Calculated properties

Calculations on near-interface V_O, SiO2 on the polar faces of GaN (GaN(000-1)/a-SiO2, N face, interface 2, 4.1 Å into a-SiO2, site coordinated by 2 Si) with HSE06 (remark: one site in one model; a metastable level; this method missed its lab check) yield a (+1/0) charge transition level above the VBM of amorphous SiO2 of 1.84 eV and a depth of the (+1/0) defect level below the conduction band edge of amorphous SiO2 of 5.63 eV.

Calculations on a Si dangling bond (backed by three Si, a centre of the Pb family) near the interface of SiO2 on (111)-oriented Si (0.9 Å on the silicon side of interface no. 2) with HSE06 (remark: one site in one model; this method failed its lab check) yield a (0/-1) charge transition level above the VBM of amorphous SiO2 of 4.59 eV and a depth of the (0/-1) defect level below the conduction band edge of amorphous SiO2 of 2.88 eV.

With HSE06, we obtain for an O vacancy near the interface of orthorhombic Hf0.5Zr0.5O2(100) on amorphous SiO2 (4.5 Å into the orthorhombic Hf0.5Zr0.5O2 from interface 2, at a site bonded to 1 Hf + 2 Zr) (remark: one site in one model; this method missed its lab check) a (+1/0) charge transition level above the VBM of amorphous SiO2 of 4.42 eV, a depth of the (+1/0) defect level below the conduction band edge of amorphous SiO2 of 3.05 eV, an E(0/-2) − E_v, orthorhombic Hf0.5Zr0.5O2 of 5.10 eV, a transition level below conduction band of orthorhombic Hf0.5Zr0.5O2 (0/-2) of 0.46 eV, a (0/-2) charge transition level above the VBM of amorphous SiO2 of 5.49 eV and a depth of the (0/-2) defect level below the conduction band edge of amorphous SiO2 of 1.98 eV.

Calculations on Hf interstitial defect in the vicinity of the monoclinic HfO2(001)/a-SiO2 interface (1.1 Å from interface 2 in a-SiO2, bonded to 5 O for q = +4 and to 6 O for q = -2) with HSE06 (remark: one site in one model; includes a wider rearrangement of the stack; the defect moves or rebonds away from this site; this method missed its lab check) yield a (0/-2) charge transition level above the VBM of amorphous SiO2 of 6.24 eV and a depth of the (0/-2) defect level below the conduction band edge of amorphous SiO2 of 1.23 eV.

With HSE06, we obtain for near-interfacial V_O in an amorphous SiO2/InGaZnO4 bilayer, both layers amorphous (d = 0.7 Å from interface 2 into a-InGaZnO4, first shell 1 In / 1 Si / 1 Zn) (remark: one site in one model; one charge is only metastable; the glass itself may hold the carrier; a lower structure may be missing; this method missed its lab check) a (+2/0) charge transition level above the VBM of amorphous SiO2 of 4.37 eV and a depth of the (+2/0) defect level below the conduction band edge of amorphous SiO2 of 3.10 eV.

With HSE06, we obtain for a Ge vacancy near the interface of SiO2 on relaxed Si0.75Ge0.25(001) (7.9 Å into Si0.75Ge0.25 from interface no. 1, site having 1 Ge and 3 Si atoms as bonding partners) (remark: one site in one model; this method missed its lab check) a (0/-1) charge transition level above the VBM of amorphous SiO2 of 4.55 eV and a depth of the (0/-1) defect level below the conduction band edge of amorphous SiO2 of 2.92 eV.

Calculations on an O vacancy near the interface of SiO2 on Si0.5Ge0.5(001) strained to Si (2.1 Å into the amorphous SiO2 from interface 2, at a site bonded to 2 Si) with HSE06 (remark: one site in one model; one charge is only metastable; the defect moves or rebonds away from this site; this method missed its lab check) yield a (+2/0) charge transition level above the VBM of amorphous SiO2 of 3.41 eV, a depth of the (+2/0) defect level below the conduction band edge of amorphous SiO2 of 4.07 eV, a thermodynamic charge-state transition energy (+1/0) from the valence band top of Si0.5Ge0.5 of -1.58 eV, a trap level (+1/0) below E_C of Si0.5Ge0.5 of 2.32 eV, a (+1/0) charge transition level above the VBM of amorphous SiO2 of 2.96 eV and a depth of the (+1/0) defect level below the conduction band edge of amorphous SiO2 of 4.51 eV.

Calculations on H interstitial near SiO2 on polar-face 4H-SiC (4.1 Å into the amorphous SiO2 from interface 2, the C face, (000-1), of 4H-SiC against SiO2, bonded to 1 O at charge +1, bonded to 1 Si at charge -1) with HSE06 (remark: one site in one model; a metastable level; this method missed its lab check) yield a (0/-1) charge transition level above the VBM of amorphous SiO2 of 4.36 eV and a depth of the (0/-1) defect level below the conduction band edge of amorphous SiO2 of 3.11 eV.

Calculations on a Si dangling bond (backed by three N) near the interface of SiO2 on Si3N4 (model 2) (2.3 Å into the amorphous Si3N4 from interface 1) with HSE06 (remark: one site in one model; this method missed its lab check) yield a (0/-1) charge transition level above the VBM of amorphous SiO2 of 5.44 eV and a depth of the (0/-1) defect level below the conduction band edge of amorphous SiO2 of 2.03 eV.

Calculations on V_O near the interface of m-ZrO2 (001) over amorphous SiO2 (0.6 Å deep in the a-SiO2 layer measured from interface 1, bonded to 1 Si and 1 Zr) with HSE06 (remark: one site in one model; a metastable level; this method missed its lab check) yield a (+1/0) charge transition level above the VBM of amorphous SiO2 of 4.51 eV and a depth of the (+1/0) defect level below the conduction band edge of amorphous SiO2 of 2.97 eV.